According to transition-state theory with Eckart tunneling on ωB97M-V//ωB97X-D3(BJ), the vapor-phase oxidative addition (OA) step Mo(CH<sub>2</sub>CHCHCH<sub>2</sub>)<sub>2</sub> + CH<sub>3</sub>CH<sub>2</sub>I → Mo(CH<sub>2</sub>CHCHCH<sub>2</sub>)<sub>2</sub>(C<sub>2</sub>H<sub>5</sub>)I (remark: this method missed its lab check on rates; needs a change of spin, so may be far slower; may be far slower at low pressure; backside and radical paths weren't searched) has a log10 of the per-collision reaction probability for the singlet pathway at 100 °C in the high-pressure limit of -8.1, a log10 of the per-collision reaction probability for the singlet pathway at 200 °C in the high-pressure limit of -7.9, a log10 of the per-collision reaction probability for the singlet pathway at 300 °C in the high-pressure limit of -7.8 and a log10 of the per-collision reaction probability for the singlet pathway at 400 °C in the high-pressure limit of -7.6.

At the transition-state theory with Eckart tunneling on ωB97M-V//ωB97X-D3(BJ) level, the gas-phase silylation Mo(N(CH3)2)4 + Si2H6 → Mo(N(CH3)2)3(SiH3) + SiH3N(CH3)2 (remark: not checked against measurements; needs a change of spin, so may be far slower; another path may be far faster) shows a log10 of the per-collision reaction probability for the singlet pathway at 100 °C in the high-pressure limit of -16.6, a log10 of the per-collision reaction probability for the singlet pathway at 200 °C in the high-pressure limit of -14.4, a log10 of the per-collision reaction probability for the singlet pathway at 300 °C in the high-pressure limit of -13.0 and a log10 of the per-collision reaction probability for the singlet pathway at 400 °C in the high-pressure limit of -12.0.

According to transition-state theory with Eckart tunneling on ωB97M-V//ωB97X-D3(BJ), the vapor-phase conversion of SiH<sub>2</sub>I<sub>2</sub> and SiH(CH<sub>3</sub>)<sub>3</sub> into SiH<sub>3</sub>I and SiI(CH<sub>3</sub>)<sub>3</sub> by exchange of ligands (remark: not checked against measurements; part of the path wasn't followed, so the barrier may be higher) has a decadic logarithm of the fraction of reactive collisions in the infinite-pressure limit at 100 °C of -24.1, a decadic logarithm of the fraction of reactive collisions in the infinite-pressure limit at 200 °C of -20.1, a decadic logarithm of the fraction of reactive collisions in the infinite-pressure limit at 300 °C of -17.5 and a decadic logarithm of the fraction of reactive collisions in the infinite-pressure limit at 400 °C of -15.6.

At the transition-state theory with Eckart tunneling on ωB97M-V//ωB97X-D3(BJ) level, the vapor-phase oxidative addition (OA) step Pt(CH<sub>3</sub>)<sub>2</sub> + SiHCl<sub>3</sub> → PtH(SiCl<sub>3</sub>)(CH<sub>3</sub>)<sub>2</sub> (remark: this method missed its lab check on rates; in ωB97M-V at 300 °C it's limited by collisions, so only an upper bound; overstated, as the saddle lies below the reactants; may be far slower at low pressure) shows a decadic logarithm of the fraction of reactive collisions in the infinite-pressure limit at 100 °C of 0.0, a decadic logarithm of the fraction of reactive collisions in the infinite-pressure limit at 200 °C of 0.0, a decadic logarithm of the fraction of reactive collisions in the infinite-pressure limit at 300 °C of 0.0 and a decadic logarithm of the fraction of reactive collisions in the infinite-pressure limit at 400 °C of 0.0.

According to transition-state theory with Eckart tunneling on ωB97M-V//ωB97X-D3(BJ), the gas-phase protolysis W(NH2)Cl5 + NH3 → W(NH2)2Cl4 + HCl (remark: this method missed its lab check on rates) has a decadic logarithm of the fraction of reactive collisions in the infinite-pressure limit at 100 °C of -9.7, a decadic logarithm of the fraction of reactive collisions in the infinite-pressure limit at 200 °C of -8.7, a decadic logarithm of the fraction of reactive collisions in the infinite-pressure limit at 300 °C of -8.1 and a decadic logarithm of the fraction of reactive collisions in the infinite-pressure limit at 400 °C of -7.6.

At the transition-state theory with Eckart tunneling on ωB97M-V//ωB97X-D3(BJ) level, the gas-phase abstraction SiHCl3 + GeH3 → SiHCl2 + GeH3Cl shows a decadic logarithm of the fraction of reactive collisions in the infinite-pressure limit at 100 °C of -16.6, a decadic logarithm of the fraction of reactive collisions in the infinite-pressure limit at 200 °C of -13.8, a decadic logarithm of the fraction of reactive collisions in the infinite-pressure limit at 300 °C of -11.9 and a decadic logarithm of the fraction of reactive collisions in the infinite-pressure limit at 400 °C of -10.6.

According to transition-state theory with Eckart tunneling on ωB97M-V//ωB97X-D3(BJ), the protonolysis reaction SiF<sub>3</sub>OCH<sub>3</sub>(g) + CH<sub>3</sub>OH(g) → SiF<sub>2</sub>(OCH<sub>3</sub>)<sub>2</sub>(g) + HF(g) (remark: this method missed its lab check on rates) has a decadic logarithm of the fraction of reactive collisions in the infinite-pressure limit at 100 °C of -16.5, a decadic logarithm of the fraction of reactive collisions in the infinite-pressure limit at 200 °C of -14.3, a decadic logarithm of the fraction of reactive collisions in the infinite-pressure limit at 300 °C of -12.8 and a decadic logarithm of the fraction of reactive collisions in the infinite-pressure limit at 400 °C of -11.7.

According to transition-state theory with Eckart tunneling on ωB97M-V//ωB97X-D3(BJ), the gas-phase ligand exchange SnCl2 + SiH2I2 → SnClI + SiH2ClI (remark: not checked against measurements) has a decadic logarithm of the fraction of reactive collisions in the infinite-pressure limit at 100 °C of -11.2, a decadic logarithm of the fraction of reactive collisions in the infinite-pressure limit at 200 °C of -10.0, a decadic logarithm of the fraction of reactive collisions in the infinite-pressure limit at 300 °C of -9.3 and a decadic logarithm of the fraction of reactive collisions in the infinite-pressure limit at 400 °C of -8.8.

At the transition-state theory with Eckart tunneling on ωB97M-V//ωB97X-D3(BJ) level, the abstraction Sn(CH<sub>3</sub>)<sub>4</sub>(g) + OH(g) → Sn(CH<sub>2</sub>)(CH<sub>3</sub>)<sub>3</sub>(g) + H<sub>2</sub>O(g) shows a decadic logarithm of the fraction of reactive collisions in the infinite-pressure limit at 100 °C of -2.9, a decadic logarithm of the fraction of reactive collisions in the infinite-pressure limit at 200 °C of -2.9, a decadic logarithm of the fraction of reactive collisions in the infinite-pressure limit at 300 °C of -2.8 and a decadic logarithm of the fraction of reactive collisions in the infinite-pressure limit at 400 °C of -2.8.

According to transition-state theory with Eckart tunneling on ωB97M-V//ωB97X-D3(BJ), H + Si(CH<sub>3</sub>)<sub>4</sub> → H<sub>2</sub> + Si(CH<sub>2</sub>)(CH<sub>3</sub>)<sub>3</sub> (abstraction, gas phase) has a decadic logarithm of the fraction of reactive collisions in the infinite-pressure limit at 100 °C of -6.2, a decadic logarithm of the fraction of reactive collisions in the infinite-pressure limit at 200 °C of -5.2, a decadic logarithm of the fraction of reactive collisions in the infinite-pressure limit at 300 °C of -4.6 and a decadic logarithm of the fraction of reactive collisions in the infinite-pressure limit at 400 °C of -4.1.

According to transition-state theory with Eckart tunneling on ωB97M-V//ωB97X-D3(BJ), the gas-phase abstraction Rh(EtCp)(CO)2 + Cl → Rh(cyclo[C(CH2CH2)CHCHCHCH])(CO)2 + HCl (remark: not checked against measurements; the pair may be trapped as a complex) has a decadic logarithm of the fraction of reactive collisions in the infinite-pressure limit at 100 °C of -1.4, a decadic logarithm of the fraction of reactive collisions in the infinite-pressure limit at 200 °C of -1.7, a decadic logarithm of the fraction of reactive collisions in the infinite-pressure limit at 300 °C of -1.9 and a decadic logarithm of the fraction of reactive collisions in the infinite-pressure limit at 400 °C of -2.0.

At the transition-state theory with Eckart tunneling on ωB97M-V//ωB97X-D3(BJ) level, gas-phase protolytic ligand exchange between VCl<sub>4</sub> and (CH<sub>3</sub>)<sub>3</sub>CNH<sub>2</sub> forming V((CH<sub>3</sub>)<sub>3</sub>CNH)Cl<sub>3</sub> and HCl (remark: this method missed its lab check on rates) shows a decadic logarithm of the fraction of reactive collisions in the infinite-pressure limit at 100 °C of -10.6, a decadic logarithm of the fraction of reactive collisions in the infinite-pressure limit at 200 °C of -9.5, a decadic logarithm of the fraction of reactive collisions in the infinite-pressure limit at 300 °C of -8.8 and a decadic logarithm of the fraction of reactive collisions in the infinite-pressure limit at 400 °C of -8.3.

According to transition-state theory with Eckart tunneling on ωB97M-V//ωB97X-D3(BJ), the gas-phase ligand exchange Rh(hfac)(CO)2 + SiH2I2 → RhI(CO)2 + SiH2IOC(CF3)(CHC(CF3)(O)) (hfac: hexafluoroacetylacetonate) (remark: not checked against measurements) has a decadic logarithm of the fraction of reactive collisions in the infinite-pressure limit at 100 °C of -16.1, a decadic logarithm of the fraction of reactive collisions in the infinite-pressure limit at 200 °C of -14.1, a decadic logarithm of the fraction of reactive collisions in the infinite-pressure limit at 300 °C of -12.8 and a decadic logarithm of the fraction of reactive collisions in the infinite-pressure limit at 400 °C of -11.9.

According to transition-state theory with Eckart tunneling on ωB97M-V//ωB97X-D3(BJ), the vapor-phase conversion of SiHI<sub>2</sub>CH<sub>3</sub> and Al(CH<sub>3</sub>)<sub>3</sub> into SiI<sub>2</sub>(CH<sub>3</sub>)<sub>2</sub> and AlH(CH<sub>3</sub>)<sub>2</sub> by exchange of ligands (remark: not checked against measurements) has a decadic logarithm of the fraction of reactive collisions in the infinite-pressure limit at 100 °C of -18.4, a decadic logarithm of the fraction of reactive collisions in the infinite-pressure limit at 200 °C of -15.9, a decadic logarithm of the fraction of reactive collisions in the infinite-pressure limit at 300 °C of -14.3 and a decadic logarithm of the fraction of reactive collisions in the infinite-pressure limit at 400 °C of -13.1.

At the transition-state theory with Eckart tunneling on ωB97M-V//ωB97X-D3(BJ) level, the protonolysis reaction RuO(OH)F<sub>3</sub>(g) + H<sub>2</sub>O(g) → RuO(OH)<sub>2</sub>F<sub>2</sub>(g) + HF(g) (remark: this method missed its lab check on rates) shows a decadic logarithm of the fraction of reactive collisions in the infinite-pressure limit at 100 °C of -6.8, a decadic logarithm of the fraction of reactive collisions in the infinite-pressure limit at 200 °C of -6.5, a decadic logarithm of the fraction of reactive collisions in the infinite-pressure limit at 300 °C of -6.2 and a decadic logarithm of the fraction of reactive collisions in the infinite-pressure limit at 400 °C of -6.0.

At the transition-state theory with Eckart tunneling on ωB97M-V//ωB97X-D3(BJ) level, the vapor-phase conversion of WO<sub>2</sub>Cl<sub>2</sub> and SiF<sub>4</sub> into WO<sub>2</sub>ClF and SiClF<sub>3</sub> by exchange of ligands (remark: not checked against measurements) shows a decadic logarithm of the fraction of reactive collisions in the infinite-pressure limit at 100 °C of -19.2, a decadic logarithm of the fraction of reactive collisions in the infinite-pressure limit at 200 °C of -16.2, a decadic logarithm of the fraction of reactive collisions in the infinite-pressure limit at 300 °C of -14.3 and a decadic logarithm of the fraction of reactive collisions in the infinite-pressure limit at 400 °C of -12.9.

At the transition-state theory with Eckart tunneling on ωB97M-V//ωB97X-D3(BJ) level, the gas-phase ligand exchange Ni(Me-amd)2 + AlH3 → NiH(Me-amd) + AlH2(Me-amd) (Me-amd: N,N'-dimethylacetamidinate) (remark: not checked against measurements; in ωB97M-V at 300 °C it's limited by collisions, so only an upper bound; needs a change of spin, so may be far slower; overstated, as the saddle lies below the reactants; the pair may be trapped as a complex) shows a base-10 logarithm of the probability of reaction per collision on the triplet surface at 100 °C in the high-pressure limit of 0.0, a base-10 logarithm of the probability of reaction per collision on the triplet surface at 200 °C in the high-pressure limit of 0.0, a base-10 logarithm of the probability of reaction per collision on the triplet surface at 300 °C in the high-pressure limit of 0.0 and a base-10 logarithm of the probability of reaction per collision on the triplet surface at 400 °C in the high-pressure limit of 0.0.

According to transition-state theory with Eckart tunneling on ωB97M-V//ωB97X-D3(BJ), the abstraction SnCl<sub>2</sub>(g) + SiCl<sub>3</sub>(g) → SnCl(g) + SiCl<sub>4</sub>(g) (remark: overstated, as the saddle lies below the reactants) has a decadic logarithm of the fraction of reactive collisions in the infinite-pressure limit at 100 °C of -1.9, a decadic logarithm of the fraction of reactive collisions in the infinite-pressure limit at 200 °C of -2.8, a decadic logarithm of the fraction of reactive collisions in the infinite-pressure limit at 300 °C of -3.3 and a decadic logarithm of the fraction of reactive collisions in the infinite-pressure limit at 400 °C of -3.7.

At the transition-state theory with Eckart tunneling on ωB97M-V//ωB97X-D3(BJ) level, the vapor-phase conversion of SiH(CH<sub>3</sub>)<sub>3</sub> and SiH<sub>4</sub> into SiH<sub>2</sub>(CH<sub>3</sub>)<sub>2</sub> and SiH<sub>3</sub>CH<sub>3</sub> by exchange of ligands (remark: not checked against measurements) shows a decadic logarithm of the fraction of reactive collisions in the infinite-pressure limit at 100 °C of -45.0, a decadic logarithm of the fraction of reactive collisions in the infinite-pressure limit at 200 °C of -36.4, a decadic logarithm of the fraction of reactive collisions in the infinite-pressure limit at 300 °C of -30.8 and a decadic logarithm of the fraction of reactive collisions in the infinite-pressure limit at 400 °C of -26.8.

At the transition-state theory with Eckart tunneling on ωB97M-V//ωB97X-D3(BJ) level, the gas-phase reaction Ru(dmpd)2 + Si(OH)(NH2)3 → Ru(OSi(NH2)3)(dmpd) + Hdmpd (second reactant: a molecular model of a silanol on nitride; surface modeled: silicon nitride; Hdmpd: 2,4-dimethyl-1,3-pentadiene, dmpd: 2,4-dimethylpentadienyl) (remark: not checked against measurements) shows a decadic logarithm of the fraction of reactive collisions in the infinite-pressure limit at 100 °C of -15.9, a decadic logarithm of the fraction of reactive collisions in the infinite-pressure limit at 200 °C of -14.0, a decadic logarithm of the fraction of reactive collisions in the infinite-pressure limit at 300 °C of -12.8 and a decadic logarithm of the fraction of reactive collisions in the infinite-pressure limit at 400 °C of -11.9.

According to transition-state theory with Eckart tunneling on ωB97M-V//ωB97X-D3(BJ), the vapor-phase conversion of TaH(CH<sub>3</sub>)<sub>2</sub>Cl<sub>2</sub> and BH<sub>3</sub> into TaH<sub>2</sub>(CH<sub>3</sub>)Cl<sub>2</sub> and BH<sub>2</sub>CH<sub>3</sub> by exchange of ligands (remark: not checked against measurements; in ωB97M-V at 300 °C it's limited by collisions, so only an upper bound; overstated, as the saddle lies below the reactants; the pair may be trapped as a complex) has a decadic logarithm of the fraction of reactive collisions in the infinite-pressure limit at 100 °C of 0.0, a decadic logarithm of the fraction of reactive collisions in the infinite-pressure limit at 200 °C of 0.0, a decadic logarithm of the fraction of reactive collisions in the infinite-pressure limit at 300 °C of 0.0 and a decadic logarithm of the fraction of reactive collisions in the infinite-pressure limit at 400 °C of 0.0.

At the transition-state theory with Eckart tunneling on ωB97M-V//ωB97X-D3(BJ) level, the insertion NiCl<sub>2</sub>(g) + SiF<sub>2</sub>(g) → Ni(SiClF<sub>2</sub>)Cl(g) (remark: this method missed its lab check on rates; in ωB97M-V at 300 °C it's limited by collisions, so only an upper bound; needs a change of spin, so may be far slower; overstated, as the saddle lies below the reactants; may be far slower at low pressure) shows a base-10 logarithm of the probability of reaction per collision on the triplet surface at 100 °C in the high-pressure limit of 0.0, a base-10 logarithm of the probability of reaction per collision on the triplet surface at 200 °C in the high-pressure limit of 0.0, a base-10 logarithm of the probability of reaction per collision on the triplet surface at 300 °C in the high-pressure limit of 0.0 and a base-10 logarithm of the probability of reaction per collision on the triplet surface at 400 °C in the high-pressure limit of 0.0.

At the transition-state theory with Eckart tunneling on ωB97M-V//ωB97X-D3(BJ) level, the gas-phase ligand exchange Sn(CH3)4 + GeH4 → SnH(CH3)3 + GeH3CH3 (remark: not checked against measurements) shows a decadic logarithm of the fraction of reactive collisions in the infinite-pressure limit at 100 °C of -43.4, a decadic logarithm of the fraction of reactive collisions in the infinite-pressure limit at 200 °C of -34.9, a decadic logarithm of the fraction of reactive collisions in the infinite-pressure limit at 300 °C of -29.4 and a decadic logarithm of the fraction of reactive collisions in the infinite-pressure limit at 400 °C of -25.5.

According to transition-state theory with Eckart tunneling on ωB97M-V//ωB97X-D3(BJ), the protonolysis reaction SiCl<sub>4</sub>(g) + CH<sub>3</sub>SH(g) → SiCl<sub>3</sub>SCH<sub>3</sub>(g) + HCl(g) (remark: this method missed its lab check on rates) has a decadic logarithm of the fraction of reactive collisions in the infinite-pressure limit at 100 °C of -23.2, a decadic logarithm of the fraction of reactive collisions in the infinite-pressure limit at 200 °C of -19.3, a decadic logarithm of the fraction of reactive collisions in the infinite-pressure limit at 300 °C of -16.7 and a decadic logarithm of the fraction of reactive collisions in the infinite-pressure limit at 400 °C of -14.9.

At the transition-state theory with Eckart tunneling on ωB97M-V//ωB97X-D3(BJ) level, the vapor-phase conversion of Sn(CH<sub>3</sub>)<sub>4</sub> and SiH<sub>2</sub>Cl<sub>2</sub> into Sn(CH<sub>3</sub>)<sub>3</sub>Cl and SiH<sub>2</sub>ClCH<sub>3</sub> by exchange of ligands (remark: not checked against measurements; part of the path wasn't followed, so the barrier may be higher) shows a decadic logarithm of the fraction of reactive collisions in the infinite-pressure limit at 100 °C of -26.6, a decadic logarithm of the fraction of reactive collisions in the infinite-pressure limit at 200 °C of -22.2, a decadic logarithm of the fraction of reactive collisions in the infinite-pressure limit at 300 °C of -19.2 and a decadic logarithm of the fraction of reactive collisions in the infinite-pressure limit at 400 °C of -17.2.

At the transition-state theory with Eckart tunneling on ωB97M-V//ωB97X-D3(BJ) level, the gas-phase ligand exchange PtCl2(CO)2 + SiF4 → PtClF(CO)2 + SiClF3 (remark: not checked against measurements) shows a decadic logarithm of the fraction of reactive collisions in the infinite-pressure limit at 100 °C of -23.2, a decadic logarithm of the fraction of reactive collisions in the infinite-pressure limit at 200 °C of -19.5, a decadic logarithm of the fraction of reactive collisions in the infinite-pressure limit at 300 °C of -17.0 and a decadic logarithm of the fraction of reactive collisions in the infinite-pressure limit at 400 °C of -15.2.

According to transition-state theory with Eckart tunneling on ωB97M-V//ωB97X-D3(BJ), the vapor-phase oxidative addition (OA) step Pt(CH<sub>3</sub>)<sub>2</sub>(CO)<sub>2</sub> + CH<sub>3</sub>CH<sub>2</sub>I → Pt(C<sub>2</sub>H<sub>5</sub>)(CH<sub>3</sub>)<sub>2</sub>I(CO)<sub>2</sub> (remark: this method missed its lab check on rates; may be far slower at low pressure; backside and radical paths weren't searched) has a decadic logarithm of the fraction of reactive collisions in the infinite-pressure limit at 100 °C of -34.0, a decadic logarithm of the fraction of reactive collisions in the infinite-pressure limit at 200 °C of -28.1, a decadic logarithm of the fraction of reactive collisions in the infinite-pressure limit at 300 °C of -24.1 and a decadic logarithm of the fraction of reactive collisions in the infinite-pressure limit at 400 °C of -21.4.

At the transition-state theory with Eckart tunneling on ωB97M-V//ωB97X-D3(BJ) level, the gas-phase protolysis Rh(EtCp)(chd) + HCl → Rh(chd)Cl + EtCpH (EtCpH: 1-ethylcyclopentadiene, chd: 1,3-cyclohexadiene) (remark: this method missed its lab check on rates) shows a decadic logarithm of the fraction of reactive collisions in the infinite-pressure limit at 100 °C of -16.8, a decadic logarithm of the fraction of reactive collisions in the infinite-pressure limit at 200 °C of -14.2, a decadic logarithm of the fraction of reactive collisions in the infinite-pressure limit at 300 °C of -12.4 and a decadic logarithm of the fraction of reactive collisions in the infinite-pressure limit at 400 °C of -11.2.

At the transition-state theory with Eckart tunneling on ωB97M-V//ωB97X-D3(BJ) level, the gas-phase ligand exchange WOF4 + Al(C2H5)3 → WO(C2H5)F3 + Al(C2H5)2F (remark: not checked against measurements; overstated, as the saddle lies below the reactants) shows a decadic logarithm of the fraction of reactive collisions in the infinite-pressure limit at 100 °C of -1.2, a decadic logarithm of the fraction of reactive collisions in the infinite-pressure limit at 200 °C of -2.2, a decadic logarithm of the fraction of reactive collisions in the infinite-pressure limit at 300 °C of -2.8 and a decadic logarithm of the fraction of reactive collisions in the infinite-pressure limit at 400 °C of -3.2.

According to transition-state theory with Eckart tunneling on ωB97M-V//ωB97X-D3(BJ), the gas-phase abstraction Zn(CH3)2 + O → Zn(CH2)(CH3) + OH (remark: in ωB97M-V at 300 °C it's limited by collisions, so only an upper bound; overstated, as the saddle lies below the reactants; the pair may be trapped as a complex) has a decadic logarithm of the fraction of reactive collisions in the infinite-pressure limit at 100 °C of 0.0, a decadic logarithm of the fraction of reactive collisions in the infinite-pressure limit at 200 °C of 0.0, a decadic logarithm of the fraction of reactive collisions in the infinite-pressure limit at 300 °C of 0.0 and a decadic logarithm of the fraction of reactive collisions in the infinite-pressure limit at 400 °C of 0.0.

At the transition-state theory with Eckart tunneling on ωB97M-V//ωB97X-D3(BJ) level, the gas-phase oxidative addition WCp2 + SiH2Cl2 → W(SiH2Cl)Cp2Cl (remark: this method missed its lab check on rates; needs a change of spin, so may be far slower; overstated, as the saddle lies below the reactants; may be far slower at low pressure; strong spin-orbit coupling is left out) shows a base-10 logarithm of the probability of reaction per collision on the triplet surface at 100 °C in the high-pressure limit of -6.9, a base-10 logarithm of the probability of reaction per collision on the triplet surface at 200 °C in the high-pressure limit of -6.6, a base-10 logarithm of the probability of reaction per collision on the triplet surface at 300 °C in the high-pressure limit of -6.4 and a base-10 logarithm of the probability of reaction per collision on the triplet surface at 400 °C in the high-pressure limit of -6.2.

At the transition-state theory with Eckart tunneling on ωB97M-V//ωB97X-D3(BJ) level, the protonolysis reaction Hf(CH<sub>3</sub>O)<sub>3</sub>F(g) + CH<sub>3</sub>OH(g) → Hf(CH<sub>3</sub>O)<sub>4</sub>(g) + HF(g) (remark: this method missed its lab check on rates; in ωB97M-V at 300 °C it's limited by the products' separation, so only an upper bound) shows a decadic logarithm of the fraction of reactive collisions in the infinite-pressure limit at 100 °C of -8.0, a decadic logarithm of the fraction of reactive collisions in the infinite-pressure limit at 200 °C of -6.7, a decadic logarithm of the fraction of reactive collisions in the infinite-pressure limit at 300 °C of -6.0 and a decadic logarithm of the fraction of reactive collisions in the infinite-pressure limit at 400 °C of -5.6.